{"formula": "InAlAsSb", "sg": "Pm", "case": "+2.25% uniaxial strain along [100], other dimensions held", "xc": "PET-MAD-S 1.6 (machine-learned potential)", "elastic strain energy [meV/atom]": 4.006, "uniaxial stress (tension positive) [GPa]": 1.964}
{"formula": "LaLu2O6Y", "sg": "P-3m1", "xc": "LDA", "theoretical minimum direct energy gap [eV]": 3.022}
{"formula": "O8Sn3Ti", "sg": "Fmm2", "case": "3 GPa", "xc": "PBEsol", "atomic volume [Å³ per atom]": 26.6}
{"formula": "ordered Mo0.5W0.5S2", "case": "freestanding sheet, uniaxial strain of +4.5% in the sheet plane, transverse to the shortest primitive vector, no Poisson relaxation", "xc": "Stillinger-Weber (force field)", "elastic strain energy [meV/atom]": 19.32, "uniaxial stress as force per unit width (positive for tension) [N/m]": 4.683}
{"formula": "rock-salt hafnium nitride", "case": "+1.5% (001) biaxial strain", "xc": "SevenNet-l3i5 (machine-learned potential)", "elastic strain energy [meV/atom]": 8.627, "average of the two in-plane principal stresses (tension taken as positive) [GPa]": 7.694}
{"formula": "Zr2CN", "sg": "R-3m", "case": "-1.5% biaxial strain in the (0001) plane", "xc": "PET-OMAD-S (machine-learned potential)", "atomic volume [Å³ per atom]": 12.0}
{"formula": "PbSi2CGe2", "sg": "P3m1", "xc": "LDA", "electronic DOS in a window of about ±0.2 eV centered on the Fermi energy [states/eV per atom]": 0.261}
{"formula": "Na2VCS", "sg": "P-6m2", "xc": "RPBE", "remark": "doubtful: it includes the strain energy of another functional's geometry", "formation enthalpy [eV/atom]": 0.06}
{"formula": "ordered Si0.5Ge0.5O2", "sg": "Cmmm", "xc": "PBE", "atomic volume [Å³ per atom]": 8.9}
{"formula": "ordered Ba0.5Sr0.5O", "sg": "R-3m", "case": "-3.6% (11-20) biaxial strain", "xc": "PBEsol", "average of the two in-plane principal stresses (tension taken as positive) [GPa]": -6.312}
{"formula": "AlFe2Mo", "sg": "I4/mmm", "case": "under biaxial strain of -4.5% in the (001) plane, other dimensions fixed", "xc": "PBE", "net magnetization [Bohr magnetons per atom]": 0.00}
{"formula": "vanadium disulfide", "sg": "R-3m", "xc": "rev-vdW-DF2", "electronic DOS in a window of about ±0.2 eV centered on the Fermi energy [states/eV per atom]": 0.730, "Fermi velocity averaged over the Fermi surface [10⁵ m/s]": 3.081, "unscreened plasma energy averaged over polarisation directions [eV]": 3.630, "intraband plasma energy for polarisation parallel to the basal plane [eV]": 4.253, "unscreened plasma frequency along c [eV]": 1.828, "ρ × λ (directional average) [10⁻¹⁶ Ω m²]": 13.00}